Simulation summary

MgZn7Se8 (space group F-43m), Ru on Mg's site, an ordered alloy
functional: r2SCAN
remark: the spin is unsure
no. of unpaired electrons for defect charge +2: 0.0
no. of unpaired electrons for defect charge +1: 1
no. of unpaired electrons for defect charge -1: 3
Ru site-projected magnetic moment inside the PAW augmentation sphere, defect charge +1: 0.69 μB
Ru site-projected magnetic moment inside the PAW augmentation sphere, defect charge -1: 2.22 μB

yttrium aluminum garnet (Y3Al5O12), Cr replacing Y
functional: r2SCAN
no. of unpaired electrons for defect charge +2: 1
no. of unpaired electrons for defect charge +1: 2
no. of unpaired electrons for defect charge 0: 3
no. of unpaired electrons for defect charge -1: 4
Cr site-projected magnetic moment inside the PAW augmentation sphere, defect charge +2: 1.48 μB
Cr site-projected magnetic moment inside the PAW augmentation sphere, defect charge +1: 2.06 μB

Aurivillius-phase SBT (space group Cmc2_1, orthorhombic), Cd replacing Ta
functional: r2SCAN
no. of unpaired electrons for defect charge +1: 0.0
no. of unpaired electrons for defect charge 0: 1
no. of unpaired electrons for defect charge -3: 0.0
Cd site-projected magnetic moment inside the PAW augmentation sphere, defect charge 0: 0.02 μB

wurtzite beryllia, Nb replacing Be
functional: r2SCAN
remark: the spin is unsure
no. of unpaired electrons for defect charge -4: 1
Nb site-projected magnetic moment inside the PAW augmentation sphere, defect charge +2: 0.77 μB
Nb site-projected magnetic moment inside the PAW augmentation sphere, defect charge +1: 1.50 μB
Nb site-projected magnetic moment inside the PAW augmentation sphere, defect charge -2: 0.57 μB
Nb site-projected magnetic moment inside the PAW augmentation sphere, defect charge -4: 0.52 μB

tetragonal InAlP2 (space group P-4m2, tetragonal), Pt at an interstitial site
functional: r2SCAN
remark: the spin is unsure; a lower state may be missing
no. of unpaired electrons for defect charge +2: 0.0
no. of unpaired electrons for defect charge +1: 1
no. of unpaired electrons for defect charge 0: 0.0
Pt site-projected magnetic moment inside the PAW augmentation sphere, defect charge +1: 0.20 μB

monoclinic YAl3N4 (space group Cm, monoclinic), Ru at an interstitial site, an ordered alloy
functional: r2SCAN
remark: a lower state may be missing; the spin is unsure; the guest may have taken a host atom's site
no. of unpaired electrons for defect charge +1: 1
Ru site-projected magnetic moment inside the PAW augmentation sphere, defect charge +1: 0.81 μB

rutile magnesium fluoride, Bi replacing Mg
functional: r2SCAN
no. of unpaired electrons for defect charge +2: 1
no. of unpaired electrons for defect charge +1: 0.0
no. of unpaired electrons for defect charge 0: 1
no. of unpaired electrons for defect charge -1: 0.0
no. of unpaired electrons for defect charge -2: 1
no. of unpaired electrons for defect charge -3: 0.0

tetragonal GaAlSb2 (space group P-4m2, tetragonal), Ni replacing Ga, an ordered alloy
functional: r²SCAN+rVV10
no. of unpaired electrons for defect charge 0: 3
no. of unpaired electrons for defect charge -1: 2
no. of unpaired electrons for defect charge -2: 1
Ni site-projected magnetic moment inside the PAW augmentation sphere, defect charge 0: 1.10 μB
Ni site-projected magnetic moment inside the PAW augmentation sphere, defect charge -1: 1.00 μB
Ni site-projected magnetic moment inside the PAW augmentation sphere, defect charge -2: 0.63 μB

cubic boron arsenide, Au replacing B
functional: r2SCAN
remark: the spin is unsure
no. of unpaired electrons for defect charge +1: 1
no. of unpaired electrons for defect charge 0: 0.0
no. of unpaired electrons for defect charge -1: 1
no. of unpaired electrons for defect charge -2: 0.0
Au site-projected magnetic moment inside the PAW augmentation sphere, defect charge +1: 0.16 μB
Au site-projected magnetic moment inside the PAW augmentation sphere, defect charge -1: 0.17 μB

hafnon (hafnium orthosilicate), Ce replacing Hf
functional: r2SCAN
no. of unpaired electrons for defect charge 0: 0.0
no. of unpaired electrons for defect charge -1: 1
Ce site-projected magnetic moment inside the PAW augmentation sphere, defect charge -1: 0.95 μB

orthorhombic silicon carbodiimide nitride (Si2CN4) (space group Aea2, orthorhombic), La replacing C
functional: r2SCAN
no. of unpaired electrons for defect charge +3: 0.0
no. of unpaired electrons for defect charge +2: 1
no. of unpaired electrons for defect charge +1: 0.0
no. of unpaired electrons for defect charge 0: 1
no. of unpaired electrons for defect charge -1: 0.0
no. of unpaired electrons for defect charge -2: 1

rhombohedral YOF (space group R-3m), Bi on Y's site
functional: r2SCAN
no. of unpaired electrons for defect charge +2: 0.0
no. of unpaired electrons for defect charge +1: 1
no. of unpaired electrons for defect charge 0: 0.0
Bi site-projected magnetic moment inside the PAW augmentation sphere, defect charge +1: 0.15 μB

InAl3P4 (space group P-43m), Pt on In's site, an ordered alloy
functional: r2SCAN
remark: the spin is unsure
no. of unpaired electrons for defect charge +2: 1
no. of unpaired electrons for defect charge -2: 1
Pt site-projected magnetic moment inside the PAW augmentation sphere, defect charge +2: 0.25 μB
Pt site-projected magnetic moment inside the PAW augmentation sphere, defect charge -2: 0.35 μB

rock-salt lead sulphide, Mo at an interstitial site
functional: r²SCAN+rVV10
remark: the spin is unsure; a lower state may be missing
no. of unpaired electrons for defect charge +4: 2
no. of unpaired electrons for defect charge +3: 3
no. of unpaired electrons for defect charge +2: 4
no. of unpaired electrons for defect charge +1: 5
Mo site-projected magnetic moment inside the PAW augmentation sphere, defect charge +4: 1.49 μB
Mo site-projected magnetic moment inside the PAW augmentation sphere, defect charge +3: 2.06 μB

tellurantimony (antimony tritelluride), Co at an interstitial site
functional: r²SCAN+rVV10
remark: a lower state may be missing
no. of unpaired electrons for defect charge +1: 2

cubic InAl3As4 (space group P-43m, cubic), Pt replacing In, an ordered alloy
functional: r2SCAN
remark: the spin is unsure
no. of unpaired electrons for defect charge +2: 1
no. of unpaired electrons for defect charge -2: 1
no. of unpaired electrons for defect charge -3: 0.0
Pt site-projected magnetic moment inside the PAW augmentation sphere, defect charge +2: 0.25 μB
Pt site-projected magnetic moment inside the PAW augmentation sphere, defect charge -2: 0.38 μB